Simulation summary

Within PET-OMat-S (machine-learned potential), Mn on the Cd site (Mn(Cd)) (site 4 of 7) in Cd7SSe2Te4 (Cm, No. 8) (1 out of 14) is found to have a substitution energy of 0.5 eV.